| Compound | Space group | Functional | Remark | Result |
|---|---|---|---|---|
| BaWO4 | I41/amd | DFT (r2SCAN) | - | single-crystal elastic constant C11 103 GPa; single-crystal elastic constant C12 19.9 GPa; single-crystal elastic constant C13 35.5 GPa; single-crystal elastic constant C33 137 GPa; single-crystal elastic constant C44 15.0 GPa; single-crystal elastic constant C66 1.0 GPa |
| V7(PO4)6 | No. 2 | r²SCAN+U | - | single-crystal elastic constant C24 6.7 GPa; single-crystal elastic constant C25 -3.9 GPa; single-crystal elastic constant C26 -1.6 GPa; single-crystal elastic constant C34 16.1 GPa; single-crystal elastic constant C35 3.2 GPa; single-crystal elastic constant C36 -2.9 GPa |
| vanadomalayaite (CaVSiO5) | - | r²SCAN+U | - | single-crystal elastic constant C11 224 GPa; single-crystal elastic constant C12 80.5 GPa; single-crystal elastic constant C13 66.0 GPa; single-crystal elastic constant C22 334 GPa; single-crystal elastic constant C23 89.2 GPa; single-crystal elastic constant C33 273 GPa |
| Mg2Ni7 | No. 12 | DFT (r2SCAN) | - | single-crystal elastic constant C11 252 GPa; single-crystal elastic constant C12 107 GPa; single-crystal elastic constant C13 88.3 GPa; single-crystal elastic constant C22 243 GPa; single-crystal elastic constant C23 82.0 GPa; single-crystal elastic constant C33 284 GPa |
| ZnGa2Te3S | P1 | r²SCAN+rVV10 | - | single-crystal elastic constant C24 5.5 GPa; single-crystal elastic constant C25 0.5 GPa; single-crystal elastic constant C26 5.1 GPa; single-crystal elastic constant C34 4.9 GPa; single-crystal elastic constant C35 -6.0 GPa; single-crystal elastic constant C36 0.3 GPa |
| CuAl5Te8 | No. 5 | r²SCAN+rVV10 | - | single-crystal elastic constant C44 30.7 GPa; single-crystal elastic constant C55 14.4 GPa; single-crystal elastic constant C66 30.7 GPa; single-crystal elastic constant C15 -0.2 GPa; single-crystal elastic constant C25 0.0 GPa; single-crystal elastic constant C35 0.1 GPa |
| Ca3B2N4 | No. 58 | DFT (r2SCAN) | - | single-crystal elastic constant C11 195 GPa; single-crystal elastic constant C12 45.0 GPa; single-crystal elastic constant C13 48.7 GPa; single-crystal elastic constant C22 156 GPa; single-crystal elastic constant C23 78.9 GPa; single-crystal elastic constant C33 144 GPa |
| Ba3Sn5 | Cmcm | DFT (r2SCAN) | - | single-crystal elastic constant C44 17.3 GPa; single-crystal elastic constant C55 21.3 GPa; single-crystal elastic constant C66 18.2 GPa |
| Ta2NiB2 | Immm | DFT (r2SCAN) | - | single-crystal elastic constant C44 228 GPa; single-crystal elastic constant C55 237 GPa; single-crystal elastic constant C66 198 GPa |
| Ba3CaSe4 | No. 65 | r²SCAN+rVV10 | - | single-crystal elastic constant C44 17.8 GPa; single-crystal elastic constant C55 41.4 GPa; single-crystal elastic constant C66 18.0 GPa |
| Au3In2 | P-3m1 | DFT (r2SCAN) | elastically unstable | single-crystal elastic constant C11 111 GPa; single-crystal elastic constant C12 104 GPa; single-crystal elastic constant C13 66.9 GPa; single-crystal elastic constant C33 125 GPa; single-crystal elastic constant C44 26.8 GPa; single-crystal elastic constant C14 -14.2 GPa |
| YRhGe | No. 62 | DFT (r2SCAN) | - | single-crystal elastic constant C11 206 GPa; single-crystal elastic constant C12 68.9 GPa; single-crystal elastic constant C13 89.0 GPa; single-crystal elastic constant C22 216 GPa; single-crystal elastic constant C23 116 GPa; single-crystal elastic constant C33 177 GPa |